Simulation summary

gas-phase reaction NbF5 + PH3 → Nb(PH2)F4 + HF by PBE0-D3(BJ)//ωB97X-D3(BJ) (remark: the same calculation in ωB97M-V missed its lab check on activation energies; the saddle lies below the separated products) => enthalpy of the singlet transition state relative to the separated reactants at 298 K 104.3 kJ/mol
H-H bond scission in adsorbed H2 to give 2 H* on Mo(321) precovered by 7.2 Br nm⁻², surface cell area 1.11 nm² by rev-vdW-DF2 (remark: this method missed its lab check on clean surfaces' barriers) => E_TS − E_IS, with the adsorbed reactant as initial state 0.10 eV, E_a,rev (from separately adsorbed products) 1.37 eV, E_TS relative to the gas-phase reactant -0.11 eV, difference in gas-referenced transition-state energy between the covered and clean surfaces (covered − clean) 0.29 eV